Computed values

Task: estimate the DFT (r2SCAN) result for Sc2ZrCo3 [P4/mmm] (remark: doubtful).
Answer: elastic stiffness coefficient c$_{13}$ 59.60 GPa, elastic stiffness coefficient c$_{33}$ 209.9 GPa, elastic stiffness coefficient c$_{44}$ 64.39 GPa, m$_{L}$ (most magnetic element) 0.031 μB, isotropic Poisson ratio (VRH) 0.243 and isotropic aggregate V$_{P}$ 5.726 km/s

Q: What does DFT-PBEsol give for LaCaPS [R$\bar{3}$m, No. 166]?
A: The elastic stiffness coefficient c$_{13}$ is 39.20 GPa, the elastic stiffness coefficient c$_{33}$ is 78.64 GPa, the elastic stiffness coefficient c$_{44}$ is 37.27 GPa, the isotropic Poisson ratio (VRH) is 0.365, the isotropic aggregate V$_{P}$ is 4.643 km/s and the polycrystalline transverse sound velocity is 2.143 km/s.

Task: estimate the DFT-PBEsol result for HgAt$_{2}$ [I$\bar{4}$2d, No. 122].
Answer: elastic stiffness coefficient c$_{13}$ 8.83 GPa, elastic stiffness coefficient c$_{33}$ 15.32 GPa, elastic stiffness coefficient c$_{44}$ 7.87 GPa, isotropic Poisson ratio (VRH) 0.283, isotropic aggregate V$_{P}$ 1.475 km/s and polycrystalline transverse sound velocity 0.811 km/s

Task: estimate the DFT-PBEsol result for MgZnC$_{2}$N$_{4}$ [R$\bar{3}$m, No. 166].
Answer: elastic stiffness coefficient c$_{13}$ 73.66 GPa, elastic stiffness coefficient c$_{33}$ 397.2 GPa, elastic stiffness coefficient c$_{44}$ 5.75 GPa and isotropic Poisson ratio (VRH) 0.385

Q: What does hybrid DFT (HSE06) give for BaAuCu2 [R-3m]?
A: The elastic stiffness coefficient c$_{13}$ is 19.17 GPa, the elastic stiffness coefficient c$_{33}$ is 69.74 GPa, the elastic stiffness coefficient c$_{44}$ is 8.74 GPa, the isotropic Poisson ratio (VRH) is 0.367, the isotropic aggregate V$_{P}$ is 2.953 km/s and the polycrystalline transverse sound velocity is 1.354 km/s.

Task: estimate the hybrid DFT (HSE06) result for ZnIn2Se4 [P-42m].
Answer: elastic stiffness coefficient c$_{13}$ 28.36 GPa, elastic stiffness coefficient c$_{33}$ 51.83 GPa, elastic stiffness coefficient c$_{44}$ 29.15 GPa, isotropic Poisson ratio (VRH) 0.264, isotropic aggregate V$_{P}$ 3.522 km/s and polycrystalline transverse sound velocity 1.996 km/s

Task: estimate the HSEsol result for V$_{2}$NbCo$_{3}$ [P4/mmm, No. 123] (remark: doubtful: it relaxed to a cell whose proportions differ from the given one's by over 8%).
Answer: elastic stiffness coefficient c$_{13}$ 143.0 GPa, elastic stiffness coefficient c$_{33}$ 327.7 GPa, elastic stiffness coefficient c$_{44}$ 121.8 GPa, max. atomic spin moment m$_{s}$ 1.831 μB, isotropic Poisson ratio (VRH) 0.278 and isotropic aggregate V$_{P}$ 6.517 km/s

Q: What does DFT-PBEsol give for NaBaAgGeS$_{4}$ [I$\bar{4}$, No. 82]?
A: The elastic stiffness coefficient c$_{13}$ is 28.84 GPa, the elastic stiffness coefficient c$_{33}$ is 51.95 GPa, the elastic stiffness coefficient c$_{44}$ is 15.90 GPa, the isotropic Poisson ratio (VRH) is 0.337, the isotropic aggregate V$_{P}$ is 3.951 km/s and the polycrystalline transverse sound velocity is 1.958 km/s.

Q: What does DFT (r2SCAN) give for Rb$_{2}$K$_{2}$HgP$_{2}$ [R$\bar{3}$m, No. 166]?
A: The elastic stiffness coefficient c$_{13}$ is 6.87 GPa, the elastic stiffness coefficient c$_{33}$ is 42.43 GPa, the elastic stiffness coefficient c$_{44}$ is 5.81 GPa, the isotropic Poisson ratio (VRH) is 0.286, the isotropic aggregate V$_{P}$ is 2.959 km/s and the polycrystalline transverse sound velocity is 1.620 km/s.

Task: estimate the DFT-PBEsol result for CrPt$_{5}$ [P4/mmm, No. 123].
Answer: elastic stiffness coefficient c$_{13}$ 217.8 GPa, elastic stiffness coefficient c$_{33}$ 402.0 GPa, elastic stiffness coefficient c$_{44}$ 90.82 GPa, max. atomic spin moment m$_{s}$ 0.410 μB, E$_{MCA}$ (positive: easy axis, negative: easy plane) -0.006 meV per atom and E$_{MCA}$/V (easy axis positive) -0.068 MJ/m³

Q: What does BEEF-vdW give for LaSeH [P-6m2]?
A: The elastic stiffness coefficient c$_{13}$ is 30.03 GPa, the elastic stiffness coefficient c$_{33}$ is 139.4 GPa, the elastic stiffness coefficient c$_{44}$ is 41.95 GPa, the median photon energy of the optical transitions is 5.131 eV, the isotropic Poisson ratio (VRH) is 0.225 and the isotropic aggregate V$_{P}$ is 4.670 km/s.

Q: What does DFT (LDA) give for Sr$_{2}$ZrO$_{2}$Se$_{2}$ [I4/mmm, No. 139]?
A: The elastic stiffness coefficient c$_{13}$ is 28.57 GPa, the elastic stiffness coefficient c$_{33}$ is 122.7 GPa, the elastic stiffness coefficient c$_{44}$ is 34.12 GPa, the isotropic Poisson ratio (VRH) is 0.242, the isotropic aggregate V$_{P}$ is 5.351 km/s and the polycrystalline transverse sound velocity is 3.123 km/s.

Q: What does DFT (r2SCAN) give for Fe$_{2}$VCSn [P4/mmm, No. 123] (remark: not the ground state)?
A: The elastic stiffness coefficient c$_{13}$ is 72.57 GPa, the elastic stiffness coefficient c$_{33}$ is 309.6 GPa, the elastic stiffness coefficient c$_{44}$ is 59.89 GPa, the max. atomic spin moment m$_{s}$ is 2.322 μB, the isotropic Poisson ratio (VRH) is 0.276 and the isotropic aggregate V$_{P}$ is 5.906 km/s.

Q: What does DFT (r2SCAN) give for LaTlS2 [R-3m]?
A: The elastic stiffness coefficient c$_{13}$ is 29.38 GPa, the elastic stiffness coefficient c$_{33}$ is 61.88 GPa, the elastic stiffness coefficient c$_{44}$ is 22.94 GPa, the isotropic Poisson ratio (VRH) is 0.280, the isotropic aggregate V$_{P}$ is 3.586 km/s and the polycrystalline transverse sound velocity is 1.982 km/s.

Task: estimate the DFT-PBEsol result for gamma-MoC [P-6m2].
Answer: elastic stiffness coefficient c$_{13}$ 178.1 GPa, elastic stiffness coefficient c$_{33}$ 891.1 GPa, elastic stiffness coefficient c$_{44}$ 275.9 GPa, isotropic Poisson ratio (VRH) 0.220, isotropic aggregate V$_{P}$ 8.972 km/s and polycrystalline transverse sound velocity 5.374 km/s
Experiment gives MoC (phase not stated) a Poisson's ratio of 0.2038 (298 K, sample density 7.60 g/cm3, not fully dense).

Task: estimate the DFT-PBEsol result for MgLi$_{2}$SiS$_{4}$ [I$\bar{4}$2m, No. 121].
Answer: elastic stiffness coefficient c$_{13}$ 35.14 GPa, elastic stiffness coefficient c$_{33}$ 53.65 GPa, elastic stiffness coefficient c$_{44}$ 22.21 GPa, isotropic Poisson ratio (VRH) 0.322, isotropic aggregate V$_{P}$ 5.875 km/s and polycrystalline transverse sound velocity 3.011 km/s